{"formula": "low-density a-InGaZnO4 model with ρ = 5.24 g·cm⁻³", "case": "Ga atom (bonded to 4 O; 3.04 Å from the defect) at an O vacancy holding two H (charge +2; as one H on metal and a hydroxyl; the missing O was bonded to 2 Ga and 1 Zn; nearest metals Ga at 1.7 Å, Ga at 1.9 Å, In at 4.0 Å, Ga at 4.0 Å and Zn at 4.2 Å)", "xc": "LAK on r2SCAN geometries", "remark": "such values missed their lab check; a learned potential made the glass", "⁷¹Ga QCC (C_Q) [MHz]": -31.4}